DFT results

| crystal | symmetry | system | measured | functional | result |
|---|---|---|---|---|---|
| graphite (C) | P6₃/mmc, hexagonal | neutral interstitial H (Hᵢ), 48-atom host supercell | undoped C (graphite, P63/mmc): band gap = 0.0 eV (0 K) | HSE06 | computed widest gap near the Fermi level 0.393 eV; computed gap between filled and empty levels 0.393 eV; largest spin moment on one atom 0.092 μB |
| ordered Al₀.₅In₀.₅GaS₃ | R3, rhombohedral | Zn incorporated on the Ga sublattice (Zn(Ga)) (site 1 of 2), 1 of 6 replaced | - | PBE+D3(BJ) | computed widest gap near the Fermi level 1.182 eV; computed gap between filled and empty levels 0.000 eV |